{"compound": "Ti4SnV2O15", "space_group": "C2/c", "method": "r2SCAN+U", "shear modulus [GPa]": 92, "Young's modulus [GPa]": 234}
{"compound": "Pb2TeI2", "space_group": "R-3m", "method": "r2SCAN+rVV10", "shear modulus [GPa]": 10, "Young's modulus [GPa]": 27}
{"compound": "SnRb2Te4", "space_group": "P21/c", "method": "r2SCAN+rVV10", "shear modulus [GPa]": 3, "Young's modulus [GPa]": 10}
{"compound": "FeCo2Ni3Pt3", "space_group": "Imm2", "method": "r2SCAN meta-GGA", "shear modulus [GPa]": 86, "Young's modulus [GPa]": 229}
{"compound": "cadmium silicon diarsenide (CdSiAs2)", "space_group": "P-42c", "method": "r2SCAN+rVV10", "shear modulus [GPa]": 32, "Young's modulus [GPa]": 84}
{"compound": "LiInS2", "space_group": "Fd-3m", "method": "r2SCAN meta-GGA", "shear modulus [GPa]": 38, "Young's modulus [GPa]": 93}
{"compound": "Ag5CuCa", "space_group": "I-4m2", "method": "DFT (PBEsol)", "shear modulus [GPa]": 26, "Young's modulus [GPa]": 70}
{"compound": "CoBe3Se4", "space_group": "I-42m", "method": "r2SCAN meta-GGA", "shear modulus [GPa]": 46, "Young's modulus [GPa]": 114}
{"compound": "Cs2BaGeCl6", "space_group": "P21/c", "method": "r2SCAN+rVV10", "shear modulus [GPa]": 7.5, "Young's modulus [GPa]": 20.5}
{"compound": "TcNb9Hf2", "space_group": "Pmma", "method": "r2SCAN meta-GGA", "shear modulus [GPa]": 42, "Young's modulus [GPa]": 116}
{"compound": "Hf2ScN3", "space_group": "I4/mmm", "method": "r2SCAN meta-GGA", "shear modulus [GPa]": 188, "Young's modulus [GPa]": 455}
{"compound": "Al7B18", "space_group": "P6/mmm", "method": "r2SCAN meta-GGA", "shear modulus [GPa]": 115, "Young's modulus [GPa]": 287}
{"compound": "Cd2SeS", "space_group": "P-4m2", "method": "r2SCAN meta-GGA", "shear modulus [GPa]": 16, "Young's modulus [GPa]": 44}
{"compound": "diopside (calcium magnesium disilicate)", "experimental value": "shear modulus = 67 GPa (clinopyroxene, 298 K), Young's modulus = 160.3 GPa (diopside, isotropic mean value for mineral)", "method": "r2SCAN meta-GGA", "shear modulus [GPa]": 74, "Young's modulus [GPa]": 182}
{"compound": "Bi2SbAsO8", "space_group": "P-1", "method": "r2SCAN+rVV10", "shear modulus [GPa]": 77, "Young's modulus [GPa]": 193}
{"compound": "Mg4NO8H5F2", "space_group": "P1", "method": "r2SCAN+rVV10", "shear modulus [GPa]": 15, "Young's modulus [GPa]": 39}
{"compound": "Zn3MgSb8O16", "space_group": "C222", "method": "r2SCAN+rVV10", "shear modulus [GPa]": 18, "Young's modulus [GPa]": 49}
{"compound": "Pd5Si3", "space_group": "Amm2", "method": "r2SCAN meta-GGA", "shear modulus [GPa]": 49, "Young's modulus [GPa]": 132}
{"compound": "CuBe4AlO6", "space_group": "R-3m", "method": "r2SCAN+U", "shear modulus [GPa]": 125, "Young's modulus [GPa]": 314}
{"compound": "InY3Te6", "space_group": "I41/amd", "method": "r2SCAN meta-GGA", "shear modulus [GPa]": 14, "Young's modulus [GPa]": 36}
{"compound": "zinc-blende indium(III) phosphide", "space_group": "F-43m", "experimental value": "shear modulus = 36.5 GPa (zincblende, isotropic polycrystal average), Young's modulus = 92 GPa (zincblende, single crystal, 300 K, any direction within (111) plane, derived from measured elastic constants, ultrasound velocity)", "method": "r2SCAN meta-GGA", "shear modulus [GPa]": 34, "Young's modulus [GPa]": 88}
{"compound": "RhBO3", "space_group": "P6322", "method": "r2SCAN meta-GGA", "shear modulus [GPa]": 129, "Young's modulus [GPa]": 324}
{"compound": "AuPt2Ti3O", "space_group": "Fd-3m", "method": "DFT (PBEsol)", "shear modulus [GPa]": 62, "Young's modulus [GPa]": 170}
{"compound": "CuSi2BAs4", "space_group": "I-42m", "method": "r2SCAN meta-GGA", "shear modulus [GPa]": 67, "Young's modulus [GPa]": 163}